First-principles data

According to DFT-r2SCAN, hexagonal YAuZn4 (#187) has an occupation n_4d per Y atom of 2.7, a mean energy of the filled yttrium 4d states measured from the Fermi level of -2.31 eV, an occupation n_5d per Au atom of 9.7, a mean energy of the filled gold 5d states measured from the Fermi level of -5.43 eV, an occupation n_3d per Zn atom of 10 and a mean energy of the filled zinc 3d states measured from the Fermi level of -7.71 eV. According to DFT-r2SCAN, Li2ZnGeS4 (Pc) has an occupation n_3d per Zn atom of 10, a band center ε_3d − E_VBM of occupied Zn states of -5.68 eV, an occupation n_4s per Ge atom of 1.2, a band center ε_4s − E_VBM of occupied Ge states of -9.70 eV, an occupation n_4p per Ge atom of 2.2 and an occupation n_3p per S atom of 5.0. According to DFT-r2SCAN, monoclinic AgGe2As3 (#9) has an occupation n_4d per Ag atom of 9.8, a mean energy of the filled silver 4d states measured from the Fermi level of -4.64 eV, an occupation n_4s per Ge atom of 1.4, a mean energy of the filled germanium 4s states measured from the Fermi level of -9.70 eV, an occupation n_4p per Ge atom of 2.4 and an occupation n_4s per As atom of 1.6. At the DFT-r2SCAN level, monoclinic TiVS3 (#11) shows an occupation n_3d per Ti atom of 2.8, a mean energy of the filled titanium 3d states measured from the Fermi level of -3.11 eV, an occupation n_3d per V atom of 3.7, a mean energy of the filled vanadium 3d states measured from the Fermi level of -2.39 eV, an occupation n_3p per S atom of 4.6 and a mean energy of the filled sulfur 3p states measured from the Fermi level of -4.01 eV. According to DFT-r2SCAN, orthorhombic κ-Ga2O3 has an occupation n_4s per Ga atom of 0.5, a band center ε_4s − E_VBM of occupied Ga states of -5.67 eV, an occupation n_4p per Ga atom of 0.7, a band center ε_4p − E_VBM of occupied Ga states of -3.47 eV, an occupation n_2p per O atom of 4.9 and a band center ε_2p − E_VBM of occupied O states of -2.41 eV. According to DFT-r2SCAN, RbCrUO6(NO3) (P21/c) has an occupation n_4p per Rb atom of 6.0, a band center ε_4p − E_VBM of occupied Rb states of -7.96 eV, an occupation n_3d per Cr atom of 3.9, a band center ε_3d − E_VBM of occupied Cr states of -3.72 eV, an occupation n_6d per U atom of 1.6 and a band center ε_6d − E_VBM of occupied U states of -3.07 eV. At the DFT-r2SCAN level, rhombohedral Nd5Fe2B6 (#166) shows an occupation n_5d per Nd atom of 2.3, a mean energy of the filled neodymium 5d states measured from the Fermi level of -1.66 eV, an occupation n_3d per Fe atom of 6.7, a mean energy of the filled iron 3d states measured from the Fermi level of -2.17 eV, an occupation n_2p per B atom of 2.4 and a mean energy of the filled boron 2p states measured from the Fermi level of -4.31 eV. According to DFT-r2SCAN, Sc2Pd3Sn (P-3m1) has an occupation n_5p per Sn atom of 3.1 and a mean energy of the filled tin 5p states measured from the Fermi level of -3.33 eV. At the DFT-r2SCAN level, orthorhombic ScZr2Ag (#51) shows an occupation n_3d per Sc atom of 1.8, a mean energy of the filled scandium 3d states measured from the Fermi level of -1.42 eV, an occupation n_4d per Zr atom of 3.1, a mean energy of the filled zirconium 4d states measured from the Fermi level of -1.47 eV, an occupation n_4d per Ag atom of 9.7 and a mean energy of the filled silver 4d states measured from the Fermi level of -5.25 eV. According to DFT-r2SCAN, orthorhombic ScIn3F6 (#69) has an occupation n_3d per Sc atom of 1.0, a band center ε_3d − E_VBM of occupied Sc states of -4.85 eV, an occupation n_5s per In atom of 1.7, a band center ε_5s − E_VBM of occupied In states of -1.93 eV, an occupation n_5p per In atom of 0.5 and a band center ε_5p − E_VBM of occupied In states of -3.81 eV. According to DFT-r2SCAN, rhombohedral perovskite KNbO3 has an occupation n_3p per K atom of 6.0, a band center ε_3p − E_VBM of occupied K states of -11.12 eV, an occupation n_4d per Nb atom of 2.6, a band center ε_4d − E_VBM of occupied Nb states of -3.49 eV, an occupation n_2p per O atom of 4.9 and a band center ε_2p − E_VBM of occupied O states of -2.16 eV. According to DFT-r2SCAN, tetragonal YNi3Si3 (#139) has an occupation n_4d per Y atom of 2.3, a mean energy of the filled yttrium 4d states measured from the Fermi level of -2.96 eV, an occupation n_3d per Ni atom of 8.9, a mean energy of the filled nickel 3d states measured from the Fermi level of -2.71 eV, an occupation n_3p per Si atom of 3.0 and a mean energy of the filled silicon 3p states measured from the Fermi level of -4.39 eV.